{"formula": "CaInB3O7", "sg": "Cmm2, no. 35", "xc": "DFT-r2SCAN", "calculated least direct gap [eV]": 4.80}
{"formula": "AgInTe2", "sg": "I-42d", "xc": "DFT-HSE06", "calculated least direct gap [eV]": 0.95, "measured": "smallest direct gap = 1.12 eV (300 K, absorption)"}